Calculated properties

polar orthorhombic (Pca21) HfO2 with C on 3.12% of the cation sites, stress-free, one quasi-random Hf31CO64 cell; DFT-PBEsol; mean static dielectric constant at fixed strain: 21.5; εa at fixed strain (static, long axis): 19.6; static dielectric tensor component ε22 at constant strain: 22.7; static dielectric constant along the polar c axis at fixed strain: 22.3
vanadium occupying one W lattice site in 2H-WS₂ (free-standing monolayer, εxx = εyy = +4%); DFT-HSE06 (remark: a hybrid suits the metal reservoir poorly; a lower bound, as the guest's own compounds aren't counted; not checked against measurements); E^f(q = 0) at the W-rich limit, V chemical potential set by bulk bcc V: -0.26 eV; E^f(q = 0) at the S-rich limit, V chemical potential set by bulk bcc V: -2.84 eV
monoclinic HfO₂, Hᵢ–S_O, defect charge -1, O site with CN = 3, host d(O–Hf) = 2.04–2.14 Å; DFT-r2SCAN (remark: such values missed their lab check); O 1s binding energy shift relative to defect-free bulk in the initial-state approximation (single atom 3.6 Å from the defect centre): -0.38 eV; O 1s binding energy shift relative to defect-free bulk in the initial-state approximation (single atom 3.7 Å from the defect centre): -0.11 eV; O 1s binding energy shift relative to defect-free bulk in the initial-state approximation (single atom 3.8 Å from the defect centre): -0.34 eV; O 1s binding energy shift relative to defect-free bulk in the initial-state approximation (single atom 5.3 Å from the defect centre): -0.32 eV
gas-phase dissociative ionization e⁻ + PH2Et → PH2⁺ + C2H5 + 2 e⁻; r²SCAN-D4//ωB97X-D3(BJ) (remark: not checked against measurements); thermochemical threshold at 0 K: 12.80 eV
Cu [Fm-3m], Cl-Cl pair (Cl on Cu's site), 108-site supercell, 3.19 Å apart, on lattice sites 3.57 Å apart, sharing 4 host neighbours; DFT-r2SCAN; excess relaxation volume of the pair over the two separated defects combined: 0.5 Å³; largest shift in position of any host atom: 0.19 angstrom; partial charge on chlorine from Bader analysis: -0.62 e; nearest-neighbor Cl–Cu distance (smaller of 2 distinct values): 2.46 angstrom; shortest Cl-Cu interatomic distance, higher of 2 distinct values: 2.62 angstrom; off-center displacement of Cl (lower of 2 different values): 0.06 angstrom
single Hf atom on freestanding pristine monolayer HfS₂ in the 1T phase; HSE06+rVV10 on r²SCAN+rVV10 geometries (remark: not checked against measurements); penetration barrier through the sheet from the landing site: 2.65 eV
oxygen interstitial in melt-quenched amorphous InGaZnO₄ (270 K/ps), at a site where it rests at charge 0 as a peroxide ion, with O bonded to Ga at 1.98 Å, Ga at 2.12 Å, and O bonded to In at 2.09 Å, In at 2.22 Å, Fermi level at the conduction band minimum, against ½O2; DFT-HSE06 (remark: a learned potential made the glass; not checked against measurements, and a related check on crystals missed; one site in one model); formation energy of the defect in the 0 charge state: 0.87 eV; formation energy of the defect in the -2 charge state: -1.64 eV
HfO2/SiO2 on Si(110), O atom (bonded to 2 Si at 1.62 to 1.65 Å with an angle of 139°; 3.3 Å from the defect's centre; 0.6 Å into the amorphous SiO2 from the Si/SiO2 interface at the channel's lower face) at a Si dangling bond (backed by three Si, a centre of the Pb family) (charge 0; spin moment 1 μB; 0.9 Å into the Si from the Si/SiO2 interface at the channel's lower face) in a stack; DFT-HSE06 (remark: one small model of the interface); ground-state IAO charge of O: -0.89 e
H/Ni(111) with 6.4 H atoms nm⁻² adsorbed on the originally clean surface, surface unit cell of 0.62 nm²; RPBE//r²SCAN+rVV10 (remark: its electronic state is in doubt; r2SCAN+rVV10 missed its lab check on level shifts); work function (WF): 4.97 eV; shift in work function (ΔΦ) caused by the surface modification: 0.05 eV
H2 adsorbed on Mo(110) precovered with 10.7 F per nm², 1.12 nm² cell; RPBE//rev-vdW-DF2 (remark: the same calculation in rev-vdW-DF2 missed its lab check on clean surfaces; an adsorbed state may be short-lived; it may split as it lands; the layer has a lower arrangement that the search missed); change in adsorption energy relative to the clean surface (positive = weaker binding): 0.07 eV
aqueous conversion of [CrO2F2] (tetrahedral, singlet) to [CrO2F2(H2O)] (square pyramidal, singlet), balancing H2O in the liquid state; r²SCAN-D4/SMD//B3LYP-D4 with no outer waters (remark: not checked against measurements); ΔG° at 25 °C: 8.3 kJ mol⁻¹
gaseous CoCp(CO)(NH3), name: ammine(carbonyl)(cyclopentadienyl)cobalt; ωB97M-V//ωB97X-D3(BJ) (remark: a ground state's spin is unsure); spin multiplicity of the lowest electronic state: 3